Calculated properties

According to DD-PBE0 on HSE06 geometries, a substitutional Rh impurity at the Ti site in rutile titanium dioxide [#136] (charge +1, spin 1, about Cs symmetry, nucleus: Ti with 6 O at 1.92 to 2.04 Å, 2.99 Å from the atom with the most spin, mean of 2 alike) (remark: hardly checked against measurements for such a metal) has an isotropic hyperfine parameter a for ⁴⁷Ti of 0.52 MHz and a ⁴⁷Ti anisotropic hyperfine coupling b (A∥ = a + 2b) of -0.14 MHz.